First-principles data

Compound, Space group, Functional, Result
monoclinic ScFeBi₂O₆, #4, DFT-r2SCAN, D_calc 7.80 g/cc; energy relative to competing phases 39 meV atom⁻¹; E_coh 5.02 eV per atom
rhombohedral Sc₂PS, #166, DFT-r2SCAN, "RMS Fermi velocity vF,rms 6.83 10⁵ m/s; ħω_p,a 5.11 eV; ωp,b 5.11 eV; Drude plasma frequency for E ∥ c 4.65 eV"
cubic MnHf, #221, DFT-r2SCAN, D_calc 10.86 g/cc; energy relative to competing phases 142 meV atom⁻¹; E_coh 4.80 eV per atom; DOS(EF) 1.65 per eV per atom
triclinic Sr₂Te₇O₁₆, #1, DFT-r2SCAN, shear elastic modulus 15 GPa; E 37 GPa
orthorhombic In₂BaO₄, #33, r²SCANh, enthalpy of formation -2.06 eV per atom
triclinic V₂PdCa₂O₈, #2, DFT-r2SCAN, mean atomic volume 13.5 Å³/atom
trigonal Pa₂Th₂O₉, #164, DFT-r2SCAN, theoretical band-gap energy 3.37 eV
orthorhombic BiCdSr₂As, #36, r²SCAN+rVV10, bulk modulus K 39 GPa